Formula	Space group	System	Method	Remark	Result
the reaction Ta(CH3)3Cl2(g) + Si2Cl6(g) + 11/2 H2(g) → TaSi2(s) + 3 CH4(g) + 8 HCl(g)	-	-	ωB97M(2) with measured sublimation enthalpies and rev-vdW-DF2's formation energy of the solid	the same calculation in ωB97M-V missed its lab check	ΔrH(298 K) 1.99 eV
InGaZnO₄ in a low-density amorphous state at 5.24 g/cm³	-	O atom (bonded to 1 In and 2 Zn; 3.53 Å from the defect) at interstitial H (charge +1; as a hydroxyl; nearest metals Zn at 2.7 Å, Zn at 2.7 Å, Zn at 2.7 Å, Zn at 3.5 Å and In at 3.8 Å)	LAK on r2SCAN geometries	such values missed their lab check; a learned potential made the glass	¹⁷O quadrupole coupling constant (C_Q) 4.43 MHz
ZB GaAs	-	Mn_Ga center, net spin 4 μB at charge 0 and 5 μB at charge -1	HSE06 hybrid DFT	depends on the cell's size; such values missed their lab check	structural relaxation energy of the q = 0 state from the atomic positions of the q = -1 state 0.04 eV; Huang–Rhys factor for lattice relaxation after the charge-state change -1 → 0, evaluated in charge state 0 2.2; effective vibrational quantum ħΩ at charge 0 along the generalized coordinate Q between charge states 0 and -1 14 meV; structural relaxation energy of the q = -1 state from the atomic positions of the q = 0 state 0.05 eV; Huang–Rhys factor for lattice relaxation after the charge-state change 0 → -1, evaluated in charge state -1 2.5; effective vibrational quantum ħΩ at charge -1 along the generalized coordinate Q between charge states 0 and -1 16 meV
gas-phase reaction HfF3 → HfF2 + F	-	-	CCSD(T)//PBE0-D3(BJ)	not checked against measurements	bond dissociation enthalpy, ΔH_298 641.5 kJ mol⁻¹
NbBr₃* on Si-terminated NbSi₂(101̄2)	-	-	detailed balance with unit sticking on rev-vdW-DF2	this method missed its lab check on binding energies; the surface itself rearranges	log10 of the rate constant for desorption in s⁻¹ at 200 °C -29.3; log10 of the rate constant for desorption in s⁻¹ at 300 °C -20.9; log10 of the rate constant for desorption in s⁻¹ at 400 °C -15.1
Y,Nb:HfO₂, orthorhombic Pbcn, 3.12% Y + 3.12% Nb on cation sites	-	stress-free, one quasi-random Hf30YNbO64 cell	r2SCAN+rVV10	not checked against measurements	energy relative to the polar orthorhombic Pca2_1 phase 63.9 meV per formula unit
gas-phase reaction Al(CH3CH(CH2)CH3)Br2 → Al(CH3)Br2 + CH3CHCH2	-	-	ωB97M(2)//PBE0-D3(BJ)	the same calculation in ωB97M-V missed its lab check on main-group barriers	activation enthalpy of an individual reaction step at 298 K 155.6 kJ mol⁻¹
electron-impact ion-pair formation from gas-phase GaCl₂(OCH₂CF₃) giving rearranged GaCl(OCH₂CF₃)⁺ and Cl⁻	-	-	ωB97M-V//ωB97X-D3(BJ)	not checked against measurements	thermochemical threshold Eth(0 K) 8.18 eV
RhPb	P6/mmm	-	r2SCAN meta-GGA	not checked against measurements; the lattice has imaginary phonons at 295 K in one or more functionals	AFS (sum of spin-up and spin-down) 19.6 Å⁻²; mean Fermi velocity vF 8.42 ×10⁵ m/s; g(EF), electronic density of states per atom at the Fermi level 0.324 states/(eV atom)
an isolated pair of neutral Rh and Au atoms	-	lowest electronic state found, head-on collision, by centre-of-mass energy	scalar-relativistic PBE0	not checked against measurements	closest-approach distance at 1 eV 1.977 angstrom; closest-approach distance at 3 eV 1.883 angstrom; closest-approach distance at 10 eV 1.703 angstrom; closest-approach distance at 30 eV 1.485 angstrom; closest-approach distance at 100 eV 1.217 angstrom; closest-approach distance at 300 eV 0.976 angstrom
acidic Si–C hydrolysis (cluster: Si(OSiH₃)₂(OH)-CH₃, model for: low-k SiCOH, etchant: aq. H₃O⁺)	-	3 further explicit waters, etchant at 1 mol/L, an alternative to the lowest path found, direct path with no adduct	ωB97M-V/SMD//B3LYP-D4	this method missed its lab check; rough, as a constrained structure stands in for a saddle; probably too high, as the hydronium must stay beside the bond	Gibbs free energy barrier at 25 °C (largest rise from the reactants or any preceding minimum) 194.7 kJ mol⁻¹
[SiO₂F₂]²⁻(aq)	-	tetrahedral, singlet	ωB97M-V/SMD//B3LYP-D4 with no outer waters	-	Wiberg index for the silicon–fluorine bond 0.52; Si–O(oxo) Wiberg bond order 1.04
amorphous Si3N4 with 4.3 NH2 and 4.3 NH per nm²	-	MoO2Cl2 adsorbed on a full inhibitor layer of 1,2-ethanedithiol (bound by ethanedithiol + NH2* → C2H5S2* + NH3; 3.4 per nm²), 1.16 nm² cell, gas at 10 Pa	transition-state theory on rev-vdW-DF2//r2SCAN+rVV10	not checked against measurements; one patch of a glass that a learned potential made; the reference layer relaxed to a lower form; the slab has a lower form; with estimated vibrations	lg θeq for molecular adsorption at 400 °C, with no reactions considered -10.1
an extra Cu atom in amorphous SiO2 with one OH group to six Si	-	Fermi level at mid-gap	HSE06 on r2SCAN geometries	not checked against measurements; the glass is a bond-switching model	energetically favoured charge state 1 e
face-centered cubic Ir	-	Co_Ir–V_Ir pair, in the lowest form on its migration path	DFT (PBEsol)	-	site-projected magnetic moment at the solute, μ_solute 1.1 μB; ΔM_tot (defective minus pristine cell) 1.2 μB
amorphous SiOCN network in which 11% of the atoms are hydrogen (simulation cell Si₄₀O₄₀N₁₈C₁₀H₁₄)	-	one H2 molecule	rev-vdW-DF2 on r2SCAN+rVV10 geometries	not checked against measurements; the glass is a bond-switching model	median over 5 cells of the minimum solution energy (relative to the free gas, negative if bound) -0.15 eV
gaseous Zn(NH2)⁺	-	singlet, cation of: amidozinc	ωB97X-D3(BJ)	-	harm. freq. (mode 1/6, ascending) 607 cm⁻¹; harm. freq. (mode 2/6, ascending) 761 cm⁻¹; harm. freq. (mode 3/6, ascending) 899 cm⁻¹; harm. freq. (mode 4/6, ascending) 1547 cm⁻¹; harm. freq. (mode 5/6, ascending) 3478 cm⁻¹; harm. freq. (mode 6/6, ascending) 3571 cm⁻¹
cubic Sc2O3	Ia-3	vacancy of Sc, in its lowest form at each charge	r2SCAN meta-GGA	not checked against measurements	relaxation volume at charge -3, Fermi level at the top of the valence band 9.7 Å³; relaxation volume (charge state -3, electron reservoir at the CBM) 5.8 Å³; strain derivative of the defect formation energy, dE_f/dε, for biaxial tension in the (001) plane, q = -3, EF at the VBM -122 meV/%; minimum ∂E_form/∂ε over orientations, uniaxial tension along [110] with lateral relaxation, charge state -3, Fermi level at Ev -80 meV/%; maximum strain derivative of the defect formation energy over orientations, uniaxial tension along [110], charge state -3, Fermi level at the VBM -13 meV/%
isolated neutral Br–Ba diatomic system	-	lowest electronic state found, relative to the separate atoms	scalar-relativistic MP2	not checked against measurements	interatomic potential at 1 Å 249.2 eV; interatomic potential at 1.1 Å 171.6 eV; interatomic potential at 1.2 Å 119.3 eV; interatomic potential at 1.3 Å 83.33 eV; interatomic potential at 1.5 Å 40.57 eV; interatomic potential at 1.6 Å 27.78 eV
the gas-phase dissociative electron attachment e⁻ + MoHCl4 → MoHCl3⁻ + Cl	-	-	CCSD(T)//ωB97X-D3(BJ)	not checked against measurements; a large triples correction	thermochemical threshold Eth(0 K) -0.21 eV
isolated neutral Al–Pt diatomic system	-	lowest electronic state found, relative to the separate atoms	scalar-relativistic MP2	not checked against measurements; lacks spin-orbit coupling, which matters here	interatomic potential at 1.5 Å 7.514 eV; interatomic potential at 1.6 Å 2.607 eV; interatomic potential at 1.8 Å -2.554 eV; interatomic potential at 2 Å -4.339 eV
an isolated pair of neutral B and Hg atoms	-	lowest electronic state found, classical scattering by the repulsive part of the potential, Hg striking B at rest, by laboratory energy	scalar-relativistic r2SCAN	not checked against measurements	elastic stopping cross section at 1956 eV 519 eV Å²; elastic stopping cross section at 5867 eV 912 eV Å²; elastic stopping cross section at 19556 eV 1470 eV Å²; elastic stopping cross section at 58668 eV 1990 eV Å²
gas-phase dissociative electron attachment e⁻ + Cu(NMe2) → Cu + NMe2⁻	-	-	r2SCAN-D4//ωB97X-D3(BJ)	not checked against measurements	thermochemical threshold Eth(0 K) 1.50 eV
Si(100)-(2×1), with one H on each dimer atom	-	band of the Si-H stretch of SiH bonded to three Si (one mode per cell) at the reacting site before the step Si-H* + HfCl4 → Si-Cl* + HfHCl3, 1.2 nm² cell	DFT (PBEsol)	-	average interatomic distance in the bonds that stretch 1.506 angstrom
zinc-blende SiGe	F-43m	Cd on Si's site, an ordered alloy, in its lowest form at each charge	HSE06 hybrid DFT	not checked against measurements	lowest principal elastic dipole moment at charge -1 and EF = Ev (positive sign: defect expands the lattice) 1.2 eV; elastic dipole tensor, middle principal component, q = -1, EF at VBM, positive if the defect expands the lattice 8.7 eV; highest elastic dipole principal value for the defect with charge -1, Fermi level at the top of the valence band (expansion positive) 8.7 eV
Cu_Ta substitutional defect in amorphous Ta₅₀N₃₂O₁₈	-	mean over sites	PBEsol on r2SCAN geometries	not checked against measurements; a learned potential made the glass	ΔE_sub, reference: bulk Cu, bulk Ta 1.14 eV
gaseous ReH3	-	name: rhenium trihydride	CCSD(T)//ωB97X-D3(BJ)	not checked against measurements; a ground state's spin is unsure; the ion may have a lower form	adiabatic electron affinity EA_ad 1.36 eV
reaction TiCl4(g) + SiCl4(g) + 4 H2(g) → TiSi(s) + 8 HCl(g)	-	-	RPBE//rev-vdW-DF2	this method missed its lab check, putting depositions too far uphill	electronic energy change of the reaction, ΔE 5.93 eV; reaction free energy at 200 °C with each gas at 1 bar 4.47 eV; reaction free energy at 300 °C with each gas at 1 bar 4.16 eV; reaction free energy at 400 °C with each gas at 1 bar 3.86 eV
LuAg4	I4/m	r2SCAN structure	HSE06 + Boltzmann transport with a constant mean free path	not checked against measurements	transverse ordinary magnetoresistance Δρ/ρ0 (three-axis mean, B × mean free path = 100 T·nm) 1.1 %; transverse ordinary magnetoresistance Δρ/ρ0 (three-axis mean, B × mean free path = 1000 T·nm) 31 %; longitudinal Lorentz-force magnetoresistance Δρ/ρ0 (three-axis mean, B × mean free path = 100 T nm) 0.69 %; longitudinal Lorentz-force magnetoresistance Δρ/ρ0 (three-axis mean, B × mean free path = 1000 T nm) 18 %
In-Ga-Zn oxide (amorphous, 1:2:1 metal atomic ratio)	-	O atom (bonded to 3 In; 3.46 Å from the defect) at an O vacancy (charge 0; the missing O was bonded to 1 In, 2 Ga and 1 Zn; nearest metals Ga at 1.6 Å, In at 1.7 Å, Ga at 2.1 Å, Zn at 2.5 Å and Zn at 3.6 Å)	r2SCAN meta-GGA	not checked against measurements; a learned potential made the glass; with the core hole its sign may differ	O 1s XPS binding energy shift (initial-state approximation) referenced to the mean of all O sites in the defect-free film -0.54 eV; initial-state chemical shift of the O 1s XPS binding energy from the same atom's defect-free value -0.41 eV
a-SiO₂ (4.1 OH/nm²)	-	full inhibitor layer of 3-hexyne (bound by hexyne + H* → C6H11*), 1.45 nm² cell, 3.4 molecules per nm²	HSE06-D3(BJ)//r2SCAN+rVV10	r2SCAN+rVV10 missed its lab check on layers' densities and losses; one patch of a glass that a learned potential made; the slab has a lower form; this layer may not form	average reaction energy per molecule -1.50 eV
Sr-substituted m-phase ZrO₂ (P21/c) with a Sr cation fraction of 3.12% and a compensating O-vacancy fraction of 1.56%	-	clamped to the polar phase's (111) plane at +1% biaxial strain, in its own lowest orientation, one quasi-random Zr31SrO63 cell	HSE06 on r2SCAN+rVV10 geometries	not checked against measurements	offset of the highest occupied level from that of the polar Pca2_1 film, aligned at the anions -0.11 eV; E_CBM − E_CBM(polar Pca21 film), aligned at the anions -0.05 eV